compound	symmetry	case	theory	remark	result
CdCl4Mn	-	2D slab, +3.6% biaxial strain in its plane	PBEsol	-	average nearest-neighbour interatomic distance 2.564 Å; geometric thickness (center to center of the outermost atoms) 2.693 Å; shortest Mn nearest-neighbour distance 2.543 Å; largest Mn–ligand distance in the first coordination shell 2.560 Å
LaLuO3	P3m1	+1.5% biaxial strain in the (0001) plane, other dimensions held	PBEsol	-	average nearest-neighbour interatomic distance 2.267 Å; shortest Lu nearest-neighbour distance 2.110 Å; largest Lu–ligand distance in the first coordination shell 2.211 Å
LaLuO8Ta2	C2, No. 5	+2% biaxial strain in the (001) plane, other dimensions held	PBE	-	average nearest-neighbour interatomic distance 1.989 Å; shortest O nearest-neighbour distance 1.878 Å; largest O–ligand distance in the first coordination shell 1.957 Å
Al3Ga2P3Sb2	R3m	on the lattice of Al3Ga2As3Sb2	PBE	-	average nearest-neighbour interatomic distance 2.498 Å; mean P-site bond distance (CN = 4) 2.507 Å
BaO	P4/nmm, No. 129	on the lattice of PbO	PBE+D3(BJ)	-	average nearest-neighbour interatomic distance 2.394 Å; mean Ba-site bond distance (CN = 4) 2.394 Å
Br2Co	-	2D slab, +0.8% uniaxial strain along a shortest lattice vector	PBEsol	-	average nearest-neighbour interatomic distance 2.529 Å; geometric thickness (center to center of the outermost atoms) 2.854 Å; shortest Co nearest-neighbour distance 2.529 Å; largest Co–ligand distance in the first coordination shell 2.537 Å; transverse in-plane strain ε_trans -0.478 %
SSeSn	P-6m2, No. 187	on the lattice of WSSe	PBE+D3(BJ)	-	average nearest-neighbour interatomic distance 2.697 Å; mean Sn-site bond distance (CN = 6) 2.697 Å
K2In2IClBr2	P4mm	on the lattice of Tl2In2IClBr2	PBE	-	average nearest-neighbour interatomic distance 3.271 Å; mean K-site bond distance (CN = 2) 3.146 Å
CoNi3Ge4	Pm	-3.6% biaxial strain in the (001) plane, other dimensions held	PBEsol	-	average nearest-neighbour interatomic distance 2.271 Å; shortest Ge nearest-neighbour distance 2.259 Å; largest Ge–ligand distance in the first coordination shell 2.709 Å
Hf2HgN2	P4mm, No. 99	on the lattice of Ti2HgN2	PBE	-	average nearest-neighbour interatomic distance 2.128 Å; mean Hf-site bond distance (CN = 4) 2.092 Å
ordered Sc0.5Ga0.5N	Pmmn, No. 59	on the lattice of ScInN2	PBE	-	average nearest-neighbour interatomic distance 2.215 Å; mean Ga-site bond distance (CN = 6) 2.294 Å
AlGa3In2N6	Cm, No. 8	+1.5% uniaxial strain along [100], other dimensions held	PBE	-	average nearest-neighbour interatomic distance 1.976 Å; shortest Ga nearest-neighbour distance 1.939 Å; largest Ga–ligand distance in the first coordination shell 2.056 Å
NW	P-6m2, No. 187	on the lattice of NbN	PBEsol	-	average nearest-neighbour interatomic distance 2.215 Å; mean W-site bond distance (CN = 6) 2.215 Å
Si2Ta3W	C2, No. 5	+3.6% shear strain between [001] and [010]	r2SCAN	-	average nearest-neighbour interatomic distance 2.560 Å; shortest W nearest-neighbour distance 2.526 Å; largest W–ligand distance in the first coordination shell 3.309 Å
3R-MoSSe	R3m, No. 160	+3% uniaxial strain along [11-20], other dimensions held	PBE+D3(BJ)	-	average nearest-neighbour interatomic distance 2.442 Å; shortest S nearest-neighbour distance 2.402 Å; largest S–ligand distance in the first coordination shell 2.422 Å
GaN	Fm-3m, No. 225	on the lattice of ScN	PBE	-	average nearest-neighbour interatomic distance 2.255 Å; mean Ga-site bond distance (CN = 6) 2.255 Å
ordered W0.5Mo0.5N	P3m1, No. 156	+2% biaxial strain in the (10-10) plane, other dimensions held	PBE	-	average nearest-neighbour interatomic distance 2.039 Å; shortest Mo nearest-neighbour distance 2.056 Å; largest Mo–ligand distance in the first coordination shell 2.091 Å
CaO6PbTi2	I-42m, No. 121	on the lattice of PbCaHf2O6	r2SCAN	-	average nearest-neighbour interatomic distance 2.167 Å; mean Ti-site bond distance (CN = 6) 2.039 Å
ordered InP0.8As0.2	R3m, No. 160	+4.5% shear strain between [0001] and [1-100]	r2SCAN	-	average nearest-neighbour interatomic distance 2.563 Å; shortest As nearest-neighbour distance 2.599 Å; largest As–ligand distance in the first coordination shell 2.639 Å
HfMoN4Nb2	P2/m, No. 10	+3% biaxial strain in the (001) plane, other dimensions held	PBEsol	-	average nearest-neighbour interatomic distance 2.246 Å; shortest Nb nearest-neighbour distance 2.247 Å; largest Nb–ligand distance in the first coordination shell 2.263 Å
ReMoO6	P4mm	-	PBE	doubtful	average nearest-neighbour interatomic distance 1.830 Å; lattice constant c 3.851 Å; mean Re-site bond distance (CN = 5) 1.856 Å
AlGaN6Sc4	C2, No. 5	on the lattice of Sc4AlInN6	PBE	-	average nearest-neighbour interatomic distance 2.200 Å; mean Ga-site bond distance (CN = 6) 2.238 Å
CdS3Sn	-	2D slab, +0.75% biaxial strain in its plane	PBEsol	-	average nearest-neighbour interatomic distance 2.546 Å; geometric thickness (center to center of the outermost atoms) 6.135 Å; shortest Sn nearest-neighbour distance 2.608 Å; largest Sn–ligand distance in the first coordination shell 2.665 Å
ordered TiSe0.75Te1.25	P3m1, No. 156	on the lattice of Mo4Se3Te5	rev-vdW-DF2	-	average nearest-neighbour interatomic distance 2.643 Å; mean Ti-site bond distance (CN = 6) 2.678 Å
ilmenite-type O3SnZn	-	+1% biaxial strain in the (10-10) plane, other dimensions held	PBEsol	-	average nearest-neighbour interatomic distance 2.044 Å; shortest O nearest-neighbour distance 2.038 Å; largest O–ligand distance in the first coordination shell 2.322 Å
Cs5Sr2As3	I4/mmm	+1.5% biaxial strain in the (100) plane, other dimensions held	PBE	-	average nearest-neighbour interatomic distance 3.617 Å; shortest Cs nearest-neighbour distance 3.803 Å; largest Cs–ligand distance in the first coordination shell 4.064 Å
CrN3Ti2	Immm, No. 71	+1.5% shear strain between [100] and [010]	PBE	-	average nearest-neighbour interatomic distance 2.080 Å; shortest N nearest-neighbour distance 2.070 Å; largest N–ligand distance in the first coordination shell 2.153 Å
C12Na	-	2D slab	PBEsol	-	average nearest-neighbour interatomic distance 1.583 Å; geometric thickness (center to center of the outermost atoms) 6.442 Å; unit-cell parameter a 4.265 Å; mean Na-site bond distance (CN = 30) 3.980 Å
CGe2Si5	Pmm2, No. 25	+1.8% shear strain between [010] and [001]	PBEsol	-	average nearest-neighbour interatomic distance 2.158 Å; shortest Si nearest-neighbour distance 1.919 Å; largest Si–ligand distance in the first coordination shell 2.432 Å
FeB-type HfSi	-	+1% uniaxial strain along [100], other dimensions held	PBE	-	average nearest-neighbour interatomic distance 2.594 Å; shortest Hf nearest-neighbour distance 2.712 Å; largest Hf–ligand distance in the first coordination shell 2.913 Å
ordered Ge0.5Si0.5O2	C2221, No. 20	+2% uniaxial strain along [001], other dimensions held	PBEsol	-	average nearest-neighbour interatomic distance 1.661 Å; shortest Ge nearest-neighbour distance 1.759 Å; largest Ge–ligand distance in the first coordination shell 1.761 Å
PbCdSe2	Cm	on the lattice of PbCdS2	PBEsol	-	average nearest-neighbour interatomic distance 2.635 Å; average first-shell bond length around the Se site 2.684 Å